Ta9Sn2Pb (space group C2/m), -3.6% biaxial strain in the (100) plane; HSE06 hybrid DFT; V/N: 18.4 Å³/atom
trigonal Cd2BeS2Te (space group P3m1); PET-OMAD-S (machine-learned potential); V/N: 23.8 Å³/atom
rhombohedral Cs2RbMg3H9 (space group R-3m), uniaxial strain ε = -3% along [11-20]; HSE06 hybrid DFT; calculated smallest valence-to-conduction band gap at the same k-point: 4.480 eV; E_strain: 2.195 meV atom⁻¹; uniaxial stress (tension positive): -1.475 GPa
monoclinic Cs2K3NaH4F2 (space group C2); DFT (PBEsol); V/N: 22.8 Å³/atom